Computed values

[PBEsol on r2SCAN+rVV10 geometries] slab model of the orthorhombic Pca21 Hf0.5Zr0.5O2 (111) surface (free-standing, 5 cation layers), polar axis c, Hf and Zr in alternate planes, with 1 × (OH⁻ added on the positive face and H⁺ added on the negative face) per 45 Å² cell (remark: not checked against measurements; sensitive to the arrangement of H): vacuum level offset ΔE_vac (positive polar face minus negative polar face) = 0.50 eV